First-principles data

Calculations on the reaction O(surface) + Cl2(g) → 2 Cl(surface) + 1/2 O2(g) on SrO-terminated tetragonal SrTiO3(001), initially bare, with 2.5 O per nm² each replaced by 2 Cl (periodic surface cell, 1.21 nm² in area) with HSE06//r²SCAN+rVV10 (remark: not checked against measurements; a rebuilt layer, which a real surface needn't reach) yield a mean ΔE_rxn from zero up to this coverage of -2.41 eV. With DFT (PBEsol), we obtain for ZrO2 + 6.25 at.% Ce (cation basis), orthorhombic Pbca, antipolar (in-plane lattice fixed to the polar phase's (111) plane at +1% biaxial strain, most stable orientation of this phase, one Zr30Ce2O64 special quasirandom structure) (remark: not checked against measurements) a pseudocubic lattice parameter, shortest axis of 5.084 Å, an intermediate pseudocubic lattice constant of 5.113 Å and a length of the longest pseudocubic cell edge of 5.285 Å.